First-principles data

[PET-OMat-S (machine-learned potential)] Na2CdMnCl6 in No. 146, neutral interstitial Mn, 30-atom cell, from the pure elements: formation energy = 1.59 eV
[HSE] NaBa3Ta2O9 in No. 164, neutral O vacancy defect (next to 1 Ta), 45-atom cell: density of states within about 0.4 eV of the Fermi level = 0.413 states/eV per atom
[r²SCAN] Hf2AgPdCu2 in No. 139: bulk modulus = 152 GPa
[GGA-PBEsol] BaAl2Se2Te2 in Cccm, neutral Al vacancy, 28-atom cell, from the pure elements: formation energy = 3.38 eV